First-principles data

[PBEsol] O atom in an interstitial site at the Σ9 (221) symmetric tilt grain boundary with tilt axis [1-10] in CsCl-type NiAl, A = 0.74 nm² per solute (remark: not checked against measurements): E_seg,min (bulk interstitial reference in NiAl, negative = bound) = -1.84 eV
[r2SCAN-D4//PBE0-D3(BJ)] gas-phase reaction La(iPrCp)3 + HF → La(iPrCp)2F + iPrCpH (remark: not checked against measurements): heat of reaction at 298 K (ΔH, negative if exothermic) = -23.3 kJ mol⁻¹
[transition-state theory on RPBE//r2SCAN+rVV10] otherwise bare AlN(0001) with a 2x2 array of Al adatoms, reaction NH3(g) → NH2* + H* (dissociative adsorption; NH2 goes to the Al rest atom and H to the Al adatom) at an adatom and the nearest rest atom (bare Al and bare Al), 1.00 nm² surface cell (remark: r2SCAN+rVV10 missed its lab check on barriers): log10 k for the surface reaction of the adsorbed reactant (k in s⁻¹, 1100 °C) = 10.0, log10 k for the surface reaction of the adsorbed reactant (k in s⁻¹, 1350 °C) = 10.5, log10 k for the surface reaction of the adsorbed reactant (k in s⁻¹, 1600 °C) = 10.8
[PBEsol] (101) surface of α-cristobalite SiO2 with 4.9 NH2 groups per nm², band of the rock of NH2 bonded to Si (mixed with the Si-N stretch of NH2 bonded to Si; motion of the slab's own bonds; 8 modes per cell) at the reacting site before the step N-H* + HfCl4 → N-HfCl3* + HCl, 1.6 nm² supercell (remark: such values missed their lab check in r2SCAN+rVV10; one of several forms of this termination): intensity-weighted band center in the harmonic approximation = 909 cm^-1
[harmonic transition-state theory on r2SCAN+rVV10//rev-vdW-DF2] the reaction CH3CH* → CH2CH* + H* on Rh(111) (remark: the same calculation in rev-vdW-DF2 missed its lab check on barriers; the slab's lower magnetic state isn't used): log10(k1/s⁻¹), forward step, T = 200 °C = 7.8, log10(k1/s⁻¹), forward step, T = 300 °C = 8.7, log10(k1/s⁻¹), forward step, T = 400 °C = 9.3, common logarithm of the rate constant of the back reaction in s⁻¹ per site, at 300 °C and unit coverages = 6.8
[LAK on r2SCAN geometries] amorphous Ga-Zn oxide (Ga:Zn = 1:2), O atom (bonded to 1 Ga and 3 Zn; 3.32 Å from the defect) at an O vacancy (charge +2; the missing O was bonded to 2 Ga and 2 Zn; nearest metals Ga at 2.1 Å, Zn at 2.4 Å, Zn at 2.8 Å, Ga at 3.0 Å and Zn at 3.4 Å) (remark: such values missed their lab check; a learned potential made the glass; includes a lasting rearrangement of the glass): C_Q(¹⁷O) = 2.25 MHz
[HSE06//r2SCAN+rVV10] initially bare Si0.5Ge0.5(100), with buckled dimers (p(2×2)), after adsorbing 6.5 HF per nm², surface unit cell of 1.23 nm² (remark: a rebuilt layer, which a real surface needn't reach; one random arrangement of the alloy; r2SCAN+rVV10 missed its lab check on level shifts): vacuum potential energy step change from the unmodified surface, relative to the deep-slab potential = 0.65 eV
[PBE0-D3(BJ)/SMD//B3LYP-D4] aqueous Ge–Si oxidation reaction between H2O2 and the Ge(SiH3)(OH)2–SiH3 molecular cluster model of SiGe, 3 extra explicit H2O, [etchant] = 1 M, multistep oxidation pathway (remark: this method missed its lab check; the change with temperature is unreliable; ωB97M-V's barriers for Ge and SiGe are far above those from measured etch rates): log₁₀(k_TST/s⁻¹) per bond (80 °C, [etchant] = 1 M) = -0.6
[r2SCAN+rVV10] β-Si3N4(0001) with NH2 and NH coverages of 6.0 and 6.0 nm⁻², band of the Mo-N stretch of NH2 bonded to Mo (one mode per cell) at the reacting site after the step N-MoF5* + NH3 → N-MoF4(NH2)* + HF (earlier: MoF6 binds at N-H and loses F as HF; one surface proton had also moved), 1.5 nm² supercell (remark: the product may have lower forms): average bond length for the stretching mode = 1.933 Å, Cartesian interatomic force constant along the bond = 20.1 eV/Å²
[LAK on r2SCAN geometries] amorphous oxide with a metal composition of In:Ga:Zn = 3:1:2, O atom (bonded to 1 Ga and 2 Zn; to 2 Ga and 1 Zn without the defect; 2.90 Å from the defect) at an O vacancy holding one H (charge +1; as H on metal; the missing O was bonded to 1 In, 1 Ga and 2 Zn; nearest metals Ga at 1.7 Å, In at 2.2 Å, Zn at 2.9 Å, Zn at 3.0 Å and Zn at 3.0 Å) (remark: such values missed their lab check; a learned potential made the glass; includes a lasting rearrangement of the glass): C_Q(¹⁷O) = 4.59 MHz
[HSE06] Y,Ta-codoped polar orthorhombic ZrO2 (Pca2₁) with 12.5% Y and 12.5% Ta on the cation sites, zero external stress, random alloy modelled by one Zr24Y4Ta4O64 SQS (remark: not checked against measurements): average high-frequency dielectric constant ε∞ = 4.64
[HSE06] Si3N4 on the polar faces of Al0.25Ga0.75N, N atom (bonded to 3 Si at 1.76 to 1.82 Å; 3.3 Å from the defect's centre; 1.5 Å into the amorphous Si3N4 from the interface at the N face (000-1) of Al0.25Ga0.75N) at an N vacancy (charge +1; 1.4 Å into the amorphous Si3N4 from the interface at the N face (000-1) of Al0.25Ga0.75N) in a stack (remark: one small model of the interface; atoms move off their sites): q_N (IAO, ground state) = -1.07 e
[harmonic transition-state theory on optB88-vdW//rev-vdW-DF2] surface reaction SiH2F_ads → SiHF_ads + H_ads on single-crystal Mo(321) (remark: the same calculation in rev-vdW-DF2 missed its lab check on barriers): log10(k1/s⁻¹), forward step, T = 200 °C = 12.8, log10(k1/s⁻¹), forward step, T = 300 °C = 12.9, log10(k1/s⁻¹), forward step, T = 400 °C = 13.0, common logarithm of the rate constant of the back reaction in s⁻¹ per site, at 300 °C and unit coverages = 9.1
[r2SCAN] Cu (Fm-3m), F-F pair (F on Cu's site), 108-site supercell, 2.45 Å apart, on lattice sites 2.53 Å apart, sharing no host neighbours (remark: this method missed its lab check on indium's pairs in Cu and Ag): binding energy Eb (positive values indicate an attractive interaction) = 0.592 eV
[PBE0-D3(BJ) on r2SCAN+rVV10 geometries] hydrogenated amorphous SiC with 42 atomic percent hydrogen (simulated as Si40C44H60), reaction Si-C + HF → Si-F + H-C of one molecule with one Si-C bond, one representative site: d(Si–C) = 1.95 Å, attacked Si neighbors 1 H + 3 C, leaving C neighbors 4 Si, ∠Si–C–Si = 108°, 109°, 110° from this bond (remark: the same calculation in r2SCAN+rVV10 missed its lab check on reaction energies; the glass is a bond-switching model): reaction energy ΔE referenced to the isolated molecule and the bare glass, negative if favorable = -0.61 eV
[binary-encounter-Bethe (BEB) theory on Hartree-Fock orbitals with an ωB97M-V threshold] gaseous Ta(NMe2)2, name: bis(dimethylamido)tantalum (remark: not checked against measurements; Hartree-Fock's electronic state may differ from DFT's): electron collisional ionisation rate coefficient in a Maxwellian plasma with kT_e = 2 eV = 2.3e-15 m³/s, electron collisional ionisation rate coefficient in a Maxwellian plasma with kT_e = 3 eV = 1e-14 m³/s, electron collisional ionisation rate coefficient in a Maxwellian plasma with kT_e = 5 eV = 4.4e-14 m³/s, electron collisional ionisation rate coefficient in a Maxwellian plasma with kT_e = 10 eV = 1.7e-13 m³/s
[r2SCAN+rVV10] a-SiO_x with x = 1.5 (simulation cell: Si44O66), reaction Si-O + HF → Si-F + H-O of one molecule with one Si-O bond, single representative bond, d(Si–O) = 1.63 Å, ∠Si–O–Si = 146°, attacked Si bonded to 3 O + 1 Si, leaving O to 2 Si (remark: the glass is a bond-switching model): theoretical HOMO–LUMO gap at Γ of the initial molecule-free cell = 3.04 eV, theoretical Γ-point band gap of the supercell in the pre-reaction complex = 2.99 eV, theoretical Γ-point band gap of the cell at the transition state = 2.85 eV, theoretical HOMO–LUMO gap of the product cell at Γ = 3.05 eV
[r2SCAN+rVV10] clean GaN(10-10), neutral Ca atom on Ga's site, 1.32 nm² cell (remark: this method missed its lab check): ΔE_seg(L6→L2), negative for favourable segregation = -0.42 eV, segregation energy from the 6th to the 3rd atomic layer, negative if favorable = -0.60 eV, segregation energy from layer 6 to layer 4, negative if favorable = -0.28 eV
[LAK on r2SCAN geometries] amorphous InGaZnO4 quenched at 3 K/ps, O atom (neighbours Ga at 1.86 Å (which has 4 O), Zn at 2.00 Å (5 O), Zn at 2.09 Å (4 O), In at 2.11 Å (5 O); 3.54 Å from the defect) at interstitial H (charge -1; as H on metal; nearest metals Zn at 1.8 Å, In at 1.9 Å, Zn at 2.5 Å, In at 3.4 Å and Zn at 3.5 Å) (remark: such values missed their lab check; a learned potential made the glass; usually not the lowest form at this charge; includes a lasting rearrangement of the glass): C_Q(¹⁷O) = -2.15 MHz, asymmetry parameter of the nuclear quadrupole interaction = 0.69
[HSE06 (relaxed in HSE06)] interstitial F in non-crystalline Ga-Zn oxide of metal ratio Ga:Zn = 5:1, fluoride site at q = -1, F–Ga bond lengths 1.93 and 2.18 Å, Fermi level at the CBM, referenced to ½F2 (remark: a learned potential made the glass; not checked against measurements; one site in one model): defect formation energy, q = -1 = -3.51 eV
[RPBE//rev-vdW-DF2] Ir(Me-amd) adsorbed on Si-terminated IrSi(011) (axes b < a < c), Me-amd: N,N'-dimethylacetamidinate (remark: the same calculation in rev-vdW-DF2 missed its lab check): E_f (vs. Ir(s), CH4(g), NH3(g), H2(g)) = 5.12 eV
[TASK] Ga dangling bond (backed by three N) with added H near the interface of SiO2 on the polar faces of GaN, Ga-face GaN(0001)/SiO2, interface no. 1, 0.7 Å on the GaN side (remark: one site in one model; a metastable level in HSE06; a lower structure may be missing; the passivant doesn't stay bonded at the defect; the defect moves or rebonds away from this site; its depth differs with its charge; the same calculation in HSE06 missed its lab check): (+2/+1) charge transition level above the VBM of GaN = 2.01 eV
[scalar-relativistic ωB97M-V] isolated neutral As–Cs diatomic system, lowest-energy electronic solution found, vs. two non-interacting atoms (remark: not checked against measurements): interaction energy at a separation of 0.7 Å = 883.9 eV, interaction energy at a separation of 0.8 Å = 537.4 eV, interaction energy at a separation of 0.9 Å = 335.3 eV, interaction energy at a separation of 1 Å = 217.9 eV, interaction energy at a separation of 1.1 Å = 146.3 eV, interaction energy at a separation of 1.2 Å = 99.99 eV
[PBE0-D3(BJ)//ωB97X-D3(BJ)] intermediate in the gas-phase ligand metathesis SiBr4 + AlH(CH3)2 → SiHBr3 + Al(CH3)2Br, singlet, both breaking and forming bonds present (remark: not checked against measurements): H − H(separated reactants) at 298 K = -25.7 kJ mol⁻¹
[r2SCAN on HSE06 geometries] baddeleyite-type HfO2, Cu in an interstitial position, charge 0, spin 1/2, about C1 symmetry, nucleus: O with 4 Hf at 2.12 to 2.30 Å, 2.86 Å from the atom with the most spin (remark: this charge is never the stable one; in a test radical the isotropic part was over 25% off the all-electron value): isotropic hyperfine parameter a for ¹⁷O = -18.5 MHz, A_dip(¹⁷O) (A∥ = A_iso + 2A_dip) = -7.59 MHz
[rev-vdW-DF2] CH2NH on Al-terminated Al3Ta(110) (remark: this method missed its lab check): energy of adsorption (negative = exothermic) = -1.58 eV, ΔEf (vs. CH4(g), NH3(g), H2(g)) = 0.83 eV
[r2SCAN-D4//ωB97X-D3(BJ)] gas-phase dissociative ionization e⁻ + Rh(dmae) → Rh + dmae⁺ (rearranged) + 2 e⁻, dmae: 2-dimethylaminoethoxo (remark: not checked against measurements; a ground state's spin is unsure; an atom's spin-orbit lowering may be too small): thermochemical threshold at 0 K = 8.30 eV
[DD-PBE0] an O vacancy holding two H in amorphous In-Ga-Zn oxide (In:Ga:Zn = 1:2:1), Fermi level at the conduction band minimum, against ½O2 and ½H2 (remark: a learned potential made the glass; not checked against measurements): site-to-site variation (standard deviation) of ΔHf for the defect with charge +2 = 0.31 eV, site-to-site variation (standard deviation) of ΔHf for the defect with charge 0 = 0.32 eV
[r2SCAN ΔSCF on r2SCAN+rVV10 geometries] pristine cobalt (0001) substrate, Cl atom (in BCl; bonded to B) of reacted BCl3 (split into BCl (on Co) and 2 × Cl (on Co)), coverage 1.19 × 10¹⁴ cm⁻² (remark: its lab check passed, but had no case like this; other products may be lower): chlorine 2p3/2 electron binding energy below the Fermi level after calibration against a single experimental peak = 199.10 eV
[r2SCAN+rVV10] Pd(111) slab, initially bare, with H surface coverage of 11.4 atoms per square nanometre, surface unit cell of 0.79 nm² (remark: r2SCAN+rVV10's magnetism here may be an artefact): number of broken back bonds per cell = 0.0
[CCSD(T)//ωB97X-D3(BJ)] electron-attachment-induced fragmentation of vapor-phase SnF2Cl2 into SnFCl2⁻ and neutral F (remark: not checked against measurements): thermochemical threshold at 0 K = 0.57 eV
[r2SCAN] Gd,F-codoped polar orthorhombic Hf0.5Zr0.5O2 (Pca2₁) with Gd on 3.12% of cation sites and F on 1.56% of anion sites, unstressed, a single quasi-random Zr16Hf15GdO63F supercell, uniform P reversal in which polar and spacer layers trade places (remark: the same calculation in r2SCAN+rVV10 missed its lab check; another path to the same state is lower; real films switch at far lower fields): intrinsic coercive field from the maximum slope of the switching path, forward = 13.0 MV/cm, intrinsic coercive field for backward switching, from the steepest slope of the energy path = 11.0 MV/cm